| crystal | symmetry | case | method | remark | result |
|---|---|---|---|---|---|
| Ti3Co5Al2 | P4/mmm | (110) surface, 6.2 Å film | r2SCAN meta-GGA | doubtful | mean nearest-neighbour (NN) spacing 2.466 Å; film thickness t from the outermost nuclear positions 4.296 Å; shortest nearest-neighbor distance 2.390 Å |
| Be6Hg2Mg3ZnTe12 | Cm | - | HSEsol | doubtful: it includes the strain energy of another functional's geometry | ΔH_mix relative to Be3HgZn2Te6 (P3m1) and Be3HgMg2Te6 (P3m1) 2.343 meV atom⁻¹ |
| orthorhombic Cd5ZnS4Te2 | No. 25 | - | HSE06 hybrid DFT | - | calculated E_gap 1.37 eV |
| tetragonal NbAu6Ni | No. 123 | - | DFT (PBEsol) | - | mean atomic volume 16.3 A^3/atom |
| monoclinic Sc4CNSe2 | No. 10 | neutral Sc vacancy defect (next to 2 C and 1 N), 32-atom host supercell | DFT (PBEsol) | - | DOS near EF (about ±0.4 eV) 0.184 states/eV per atom |
| tetragonal Fe2AlSi | No. 123 | (110) surface, 3.9 Å thick | HISS | - | net magnetization 1.30 μB/atom |
| rhombohedral HfTi3C3N | No. 160 | substitutional Pb impurity at the Ti site (site 2 of 3), x_Pb = 16.7% | LAK | - | DOS near EF (about ±0.4 eV) 0.206 states/eV per atom |
| RhTeBr | P3m1 | Pd substituting for Rh, 1 in 9 | HSE06 hybrid DFT | doubtful: it includes the strain energy of another functional's geometry | substitution energy E_sub 1.18 eV |
| monoclinic Sc3Te2S2 | No. 12 | - | MS-PBEl | - | DOS near EF (about ±0.2 eV) 0.299 states/eV per atom |
| orthorhombic Mg2In5Bi | No. 55 | (100) surface, 16.9 Å thick | DFT (PBEsol) | - | mean nearest-neighbour (NN) spacing 3.083 Å; film thickness t from the outermost nuclear positions 15.42 Å; shortest nearest-neighbor distance 2.965 Å |
| tetragonal Y2CuAl7 | No. 99 | neutral Al vacancy defect (site 1 of 5), 30-atom supercell, elemental reference states | DFT-LDA | doubtful: it includes the strain energy of another functional's geometry | ΔEf 0.91 eV |
| monoclinic Pd4Cu3InSn | No. 8 | - | DFT-LDA | - | DOS near EF (about ±0.4 eV) 0.344 states/eV per atom |
| LaPt2PdSi2 | P-3m1 | - | HSE06 hybrid DFT | doubtful: it includes the strain energy of another functional's geometry | heat of formation -1.11 eV atom⁻¹ |
| orthorhombic TiCoAl | No. 63 | (001) surface, 10.0 Å thick | SevenNet-0 (machine-learned potential) | - | E_surf 1.83 J/m^2 |
| A15 trimolybdenum silicide | - | substitutional Ti impurity at the Si site, on 1 of 8 sublattice sites | DFT (PBEsol) | - | substitution energy E_sub 1.38 eV |
| triclinic V2Se3 | No. 2 | (100) surface, 12.3 Å thick | HSE06 hybrid DFT | not the ground state | largest local spin magnetic moment μ_spin 2.087 μ_B |